First-principles data

## TaW₂MoSe₈ (space group Cm, #8)
rVV10 results
DOS near EF (about ±0.4 eV): 0.310 states/eV per atom